{"formula": "clean Mo(110)", "case": "HfCl4 adsorbed on a full inhibitor layer of pyridine (bound by pyridine → C5H4N* + ½ H2; 4.6 per nm²), less one molecule per cell,, cell footprint 1.54 nm²", "xc": "r2SCAN+rVV10", "remark": "the inhibitors move aside, over an unknown barrier", "closest approach of the molecule's Hf to any inhibitor C atom [angstrom]": 2.36, "d_min(Cl_molecule–Mo_surface) [angstrom]": 2.47, "vertical distance of the precursor's Hf above the undisturbed layer's highest heavy atom [angstrom]": -0.2, "Bader net charge of the adsorbate [e]": -0.49}
{"formula": "H interstitial in amorphous In-Ga-O (In:Ga = 1:2)", "xc": "HSE06 + transition-state theory with r2SCAN prefactors", "remark": "a learned potential made the glass; the activation energy is too high, to judge by measurements", "sample-to-sample σ of the diffusion activation energy Ea(D), charge +1, temperature range 100–400 °C [eV]": 0.18}
{"formula": "Sb_Sn defect in a free-standing 1T-SnSe2 monolayer", "xc": "r2SCAN+rVV10", "stable defect charge q (EF = midgap) [e]": 0.00}
{"formula": "adsorbed Ge atom on suspended monolayer GeS with the puckered, black-phosphorus-like structure", "xc": "HSE06", "remark": "an unsure charge correction; such values missed their lab check", "(0/-1) thermodynamic transition level above the valence band edge [eV]": 2.24, "(0/-1) thermodynamic transition level below the conduction band edge [eV]": 0.22, "(0/-1) charge transition level relative to the vacuum level [eV]": -3.35, "(-1/-2) thermodynamic transition level above the valence band edge [eV]": 2.51, "(-1/-2) thermodynamic transition level below the conduction band edge [eV]": -0.05, "(-1/-2) charge transition level relative to the vacuum level [eV]": -3.08}
{"formula": "monoclinic HfO2", "sg": "P21/c", "case": "C dopant on an O site (C(O)), charge -1, spin 1/2, on the O site with 4 Hf at a mean 2.20 Å, about C1 symmetry, nucleus: O with 4 Hf at 2.12 to 2.29 Å, 2.68 Å from the atom with the most spin", "xc": "HSE06", "remark": "this charge is never the stable one", "¹⁷O isotropic hyperfine coupling constant [MHz]": -18.1, "anisotropic ¹⁷O hyperfine coupling constant b (A∥ = a + 2b) [MHz]": -5.29, "e²qQ/h for ¹⁷O [MHz]": -0.76, "asymmetry parameter η": 0.65, "atomic spin population (Voronoi partitioning) [electrons]": 0.035, "s contribution to the site's PAW-sphere spin magnetisation [electrons]": 0.002}
{"formula": "RuCp2 adsorbed on bare Cu(111)", "case": "coverage 1.14 per nm², intact", "xc": "r2SCAN+rVV10", "deformation energy of the surface [eV]": 0.01, "molecular deformation energy on adsorption [eV]": 0.01, "interaction energy of the deformed adsorbate and surface [eV]": -0.79, "adsorption energy contribution from nonlocal vdW correlation [eV]": -0.53}
{"formula": "β-Si3N4", "case": "N-on-Si antisite defect (N(Si)), M_tot = 1 μ_B at q = +2, M_tot = 0 μ_B at q = +1", "xc": "DD-r2SCAN", "remark": "a lower electronic state was found; one vibration describes it poorly; from an extrapolated curve; such values missed their lab check", "Huang–Rhys S of the final charge state +2 after a vertical transition at the geometry of charge state +1": 46}
{"formula": "gaseous [ZrF4]2", "xc": "PBE0-D3(BJ)", "min. d(Zr-F) (central atom–ligand) [angstrom]": 1.883, "maximum Zr-F distance between the central atom and its ligands [angstrom]": 2.205, "IAO atomic charge at the Zr centre [e]": 1.96, "central-atom Zr charge from Bader charge analysis [e]": 2.82, "central atom–central atom distance [angstrom]": 3.535}
{"formula": "non-crystalline In–Ga–Zn oxide with [In]:[Ga]:[Zn] = 3:1:1", "case": "O atom (bonded to 1 In, 1 Ga and 1 Zn; 3.44 Å from the defect) at interstitial H (charge +1; as a hydroxyl; nearest metals In at 2.6 Å, In at 2.6 Å, In at 3.0 Å, Ga at 3.2 Å and In at 3.8 Å)", "xc": "r²SCAN", "remark": "such values missed their lab check; a learned potential made the glass", "¹⁷O quadrupolar coupling constant C_Q [MHz]": -3.70, "electric field gradient asymmetry parameter": 0.30}
{"formula": "gas-phase reaction ZnCl(NC4H8) → ZnCl + NC4H8", "case": "NC4H8: pyrrolidino", "xc": "a collision-limit estimate on PBE0-D3(BJ)", "remark": "not checked against measurements", "log₁₀ of the upper-bound high-pressure-limit rate coefficient in s⁻¹ at 200 °C": -9.7, "log₁₀ of the upper-bound high-pressure-limit rate coefficient in s⁻¹ at 300 °C": -4.7, "log₁₀ of the upper-bound high-pressure-limit rate coefficient in s⁻¹ at 400 °C": -1.2}
{"formula": "gas-phase reaction Ru(CO)4(PF3) → Ru(CO)3(PF3) + CO", "xc": "a collision-limit estimate on r2SCAN-D4//PBE0-D3(BJ)", "remark": "not checked against measurements", "log₁₀ of the upper-bound high-pressure-limit rate coefficient in s⁻¹ at 200 °C": 0.4, "log₁₀ of the upper-bound high-pressure-limit rate coefficient in s⁻¹ at 300 °C": 3.4, "log₁₀ of the upper-bound high-pressure-limit rate coefficient in s⁻¹ at 400 °C": 5.5}
{"formula": "clean InP(110) surface", "case": "reacted Cl2 (split into Cl (on In) and Cl (on P)), adsorption density 0.68 nm⁻²", "xc": "r2SCAN on r2SCAN+rVV10 geometries", "remark": "other products may be lower", "change in the vacuum energy level from the adsorbate-free to the adsorbate-covered surface [eV]": 0.42}
{"formula": "F⁻ formation from gaseous CF3CF=CHF by electron-induced ion-pair dissociation, leaving CHFCFCF2⁺", "case": "parent molecule: (Z)-1,2,3,3,3-pentafluoropropene", "xc": "ωB97M-V//ωB97X-D3(BJ)", "remark": "not checked against measurements", "thermochemical threshold at 0 K [eV]": 9.59}
{"formula": "the gas-phase dissociation ReO3Cl → ReO2Cl + O", "xc": "PBE0-D3(BJ)//ωB97X-D3(BJ)", "remark": "not checked against measurements", "ΔE_diss(0 K) [eV]": 5.94}
{"formula": "α-quartz SiO2", "case": "O self-interstitial (O(i)), M_tot = 0 μ_B at q = 0, M_tot = 1 μ_B at q = -1", "xc": "r²SCAN", "generalized coordinate change ΔQ, charge states 0/-1 [amu^½ Å]": 5.54, "maximum atomic displacement between charge states 0 and -1 [angstrom]": 0.59}
{"formula": "2×1-reconstructed clean Ge(001)", "case": "reaction C2H2(g) → C2H2* (addition to dangling bonds; one C atom bonds to each site) at the two atoms of one dimer (bare Ge and bare Ge), cell cross-section 2.56 nm² parallel to the surface", "xc": "HSE06-D3(BJ)//r2SCAN+rVV10", "remark": "not checked against measurements", "E_ads before reaction (negative = bound) [eV]": -0.56, "reaction energy from separated reactants to product [eV]": -2.05}
{"formula": "oxygen vacancy near the a-HfO2/a-InGaZnO4 interface", "case": "2.4 Å into the a-InGaZnO4 from interface 1", "xc": "HSE06", "remark": "one site in one model; a metastable level; the glass itself may hold the carrier; includes a wider rearrangement of the stack; this method missed its lab check", "defect level (+1/0) above EV of a-InGaZnO4 [eV]": 2.39}
{"formula": "product complex of the gas-phase reaction Hf(CH3O)3Cp + Si(OH)(CH3)(OSiH3)2 → Hf(OSi(CH3)(OSiH3)2)(CH3O)2Cp + CH3OH", "case": "singlet; second reactant: a molecular model of a silanol beside a methyl; surface modeled: a low-k organosilicate", "xc": "PBE0-D3(BJ)//ωB97X-D3(BJ)", "remark": "not checked against measurements", "enthalpy minus the summed enthalpies of the isolated reactants, all at 298 K [kJ/mol]": -75.7}
{"formula": "gaseous InHF2", "case": "name: difluorohydridoindium", "xc": "binary-encounter-Bethe (BEB) theory on Hartree-Fock orbitals with an ωB97M-V threshold", "remark": "not checked against measurements", "200 eV total electron ionisation (EI) cross-section [Å²]": 5.40, "500 eV total electron ionisation (EI) cross-section [Å²]": 3.63, "1000 eV total electron ionisation (EI) cross-section [Å²]": 2.34}
{"formula": "borophosphosilicate glass with a 3:2:14 molar ratio of boron to phosphorus to silicon (model composition Si28B6P4O75)", "case": "reaction B-O + HCl → B-Cl + H-O of one molecule with one B-O bond, one typical site, bond length 1.38 Å, attacked B bound to 3 O, leaving O bound to 1 B and 1 P with a bond angle of 142°, in the transition state", "xc": "r2SCAN+rVV10", "remark": "the glass is a bond-switching model", "imag. freq. (rest of host fixed) [cm^-1]": 393, "distance of the departing oxygen atom from the attacked boron atom [angstrom]": 1.55, "distance of the molecule's chlorine atom from the attacked boron atom [angstrom]": 2.31, "separation of the migrating hydrogen from the molecule-derived chlorine [angstrom]": 1.75, "separation between the departing oxygen and the hydrogen being transferred [angstrom]": 1.09}
{"formula": "clean TiN(100) surface", "case": "tricarbonyl(1,3-cyclohexadiene)ruthenium adsorbed on a full inhibitor layer of pyridine (bound by pyridine → C5H4N* + ½ H2; 4.5 per nm²), less one molecule per cell,, 10 Pa gas pressure, 1.78 nm² cell", "xc": "transition-state theory on rev-vdW-DF2//r2SCAN+rVV10", "remark": "not checked against measurements; with estimated vibrations", "log10 θeq of the intact molecule at 250 °C, neglecting reactions": -11.8}
{"formula": "ScF3(100) (5-fold-coordinated site)", "case": "reaction Sc(C2H5)* + 2 F* → Sc vacancy + ScF2(C2H5)(g) at a top Sc atom (originally bonded to 5 F), simulation cell with a 1.62 nm² cross-section parallel to the surface", "xc": "rev-vdW-DF2//r2SCAN+rVV10", "remark": "not checked against measurements; the vacancy's form may be peculiar to r2SCAN+rVV10", "desorption energy (E_des) of the etch product [eV]": 4.62}
{"formula": "aqueous conversion of [Al(C2H5NO2)(OH)(H2O)4]²⁺ (octahedral, singlet, ligand bound by 1 carboxyl O, protonated at amine N) to [Al(C2H5NO2)(OH)(H2O)3]²⁺ (trigonal bipyramidal, singlet, ligand bound by 1 carboxyl O, protonated at amine N)", "case": "balanced by liquid water; ligand, in any protonation state: glycinate", "xc": "ωB97M-V/SMD//B3LYP-D4 with no outer waters", "remark": "not checked against measurements", "standard free energy change ΔG° at 25 °C [kJ/mol]": 19.9}
{"formula": "tetragonal (P42/nmc) ZrO2 with La on 6.25% of the cation sites, Ti on 3.12% of the cation sites and compensating vacancies on 1.56% of the O sites", "case": "stress-free, one quasi-random Zr29La2TiO63 cell", "xc": "r2SCAN+rVV10", "cell volume normalised by the number of cation sites [Å^3]": 34.15}
{"formula": "Si(100)-(2×1), with one Cl on each dimer atom", "case": "etch step (*Si)SiCl3 + Cl(g) → *Si• + SiCl4(g) (Cl• breaking the last Si-Si back bond; once the site has reacted with 2 Cl2), 1.18 nm² cell", "xc": "transition-state theory on r2SCAN+rVV10", "remark": "this method missed its lab check on barriers; includes the strain of a crowded layer; semilocal DFT tends to lower or remove radicals' barriers; without the halogen atom's spin-orbit coupling", "log10(rate/s⁻¹) per free site, from the gas at 1 Torr and 25 °C": 3.2, "log10(rate/s⁻¹) per free site, from the gas at 1 Torr and 250 °C": 3.7, "log10(rate/s⁻¹) per free site, from the gas at 1 Torr and 600 °C": 4.0}
{"formula": "(109)[010] symmetric tilt GB in C11b-structure MoSi2", "xc": "r²SCAN", "minimum Mo-Mo internuclear distance [angstrom]": 3.09, "minimum Mo-Si distance [angstrom]": 2.34, "minimum Si-Si internuclear distance [angstrom]": 2.28}
{"formula": "the reaction CHC* → C2* + H* on N-terminated ε-TaN(10-11)", "xc": "RPBE//rev-vdW-DF2", "forward activation barrier from the adsorbed reactant [eV]": 0.98}
{"formula": "bare alpha-Al2O3 (0001)", "case": "surface Al atom (bonded to 5 O; 0.7 Å below the adsorbate-free surface's top heavy atom) beside reacted SiH2 (split into Si (on O) and 2 × H (on Al)), adsorption density 0.73 nm⁻²", "xc": "r2SCAN+rVV10", "remark": "other products may be lower", "shortest Al-O bond distance [angstrom]": 1.71, "largest bond length d(Al–O) [angstrom]": 2.13}
{"formula": "gaseous MgHCl", "case": "name: chlorohydridomagnesium", "xc": "ωB97X-D3(BJ)", "distance between Mg and H [angstrom]": 1.684, "distance between Mg and Cl [angstrom]": 2.185, "bond angle ∠(Cl–Mg–H) [°]": 180}
{"formula": "beta-Ga2O3", "sg": "C2/m", "case": "Li–Li complex (Li(Ga)–Li(Ga)), ground-state structure at each charge state q", "xc": "DD-r2SCAN", "remark": "not checked against measurements", "(0/-1) thermodynamic transition level above the valence band edge [eV]": 2.61, "∂(ε(0/-1) − E_VBM)/∂P [meV/GPa]": -6, "pressure coefficient of the depth of the (0/-1) charge transition level below the conduction band edge [meV/GPa]": 51}
{"formula": "low-density a-InGaZnO4 model with ρ = 5.53 g·cm⁻³", "case": "Ga atom (neighbours O at 1.83, 1.84 and 1.88 Å; H at 1.65 Å; nearest metal In at 3.02 Å; 1.65 Å from the defect) at an O vacancy holding one H (charge +1; as H on metal; the missing O was bonded to 2 In, 1 Ga and 1 Zn; nearest metals Ga at 1.8 Å, In at 2.2 Å, In at 2.6 Å, Zn at 3.6 Å and Zn at 3.7 Å)", "xc": "HSE06 on r2SCAN geometries", "remark": "such values missed their lab check; a learned potential made the glass; includes a lasting rearrangement of the glass", "⁷¹Ga quadrupolar coupling constant C_Q [MHz]": 13.4, "electric field gradient asymmetry parameter": 0.76}
{"formula": "bixbyite In2O3", "case": "Co dopant on an In site (Co(In)), charge +1, spin 1/2, on the In site with 6 O at a mean 2.18 Å, about S6 symmetry, nucleus: Co with 6 O at 1.94 Å, part of the defect and with the most spin", "xc": "DD-PBE0 on HSE06 geometries", "remark": "not checked against measurements", "CQ(⁵⁹Co) [MHz]": 125}